Calculated properties

When Nb-substituted beta-Ga2O3 (C2/m, Ga-site fraction 1.67%, dopant concentration 6.3×10²⁰ cm⁻³) (r2SCAN cell dimensions of the dopant-free crystal, periodic neutral dopants on 6-coordinate sites with O ligands, local point group m, spin-orbit effects excluded) is calculated with r2SCAN (remark: not checked against measurements; dopant states pin the Fermi level, so the carrier count is an estimate), the calculated centroid of the majority-spin Nb d-derived in-gap level, measured from the valence band maximum is 2.74 eV, the calculated bottom edge of the Nb d level (majority spin) in the gap relative to the VBM is 2.73 eV, the calculated upper edge of the majority-spin niobium d level in the band gap above the valence-band maximum is 2.74 eV, the percent occupancy of the majority-spin Nb d level in the forbidden gap is 100 % and the PDOS weight on Nb of the majority-spin Nb-d in-gap state is 79 %.